Simulation summary

crystal, symmetry, case, theory, remark, result
CGe2Si2Ta, Imm2, -, r2SCAN+rVV10, -, DOS near EF (about ±0.2 eV) 0.314 states/eV per atom
ordered PbGe0.5Sn0.5, R-3m, -, DFT (LDA), -, cell volume per atom 32.2 Å³ per atom
C2Si2VW3, P3m1, -, DFT-PBEsol, without LO-TO splitting, maximum zone-center phonon frequency (no LO-TO splitting) 646 1/cm
As2Hg3In3PSe3, Cm, -, PET-MAD-S 1.6 (machine-learned potential), -, cell volume per atom 28.4 Å³ per atom
B4Al3NP6, R3m, -, DFT-HSE06, -, heat of formation -0.42 eV atom⁻¹
GeTi7, Pm-3, -, OFR2, -, cell volume per atom 16.4 Å³ per atom
Cl6Cs2S, Fm-3m, -, PET-OMAD-S (machine-learned potential), -, cell volume per atom 29.2 Å³ per atom
HfS4Se2Sn2, Cm, "(001) plane strained biaxially by +2.4%, remaining dimensions unchanged", r2SCAN+D3(BJ), without LO-TO splitting, maximum zone-center phonon frequency (no LO-TO splitting) 314 1/cm
In3N2P, I-4m2, -, HISS, doubtful, calculated smallest valence-to-conduction band gap at the same k-point 0.325 eV
As3Ga4In2N2Sb, P1, -, PET-OMAD-S (machine-learned potential), -, GH 39.11 GPa; Young's modulus E in the Hill approximation 100.1 GPa; highest Gamma-point phonon wavenumber of the calculated cell 583.8 1/cm; ΔE_mix vs. Imm2 Ga2InNSb2 and Imm2 Ga2InNAs2 10.72 meV atom⁻¹; isotropic Poisson ratio (VRH) 0.280; polycrystalline longitudinal sound velocity 4.647 km/s
Na2ZnSnTe4, I-4, -, DFT-r2SCAN, -, heat of formation -0.65 eV atom⁻¹
Ge4Mn3S3Se4, R3m, -, DFT-PBEsol, not the ground state, cell volume per atom 19.2 Å³ per atom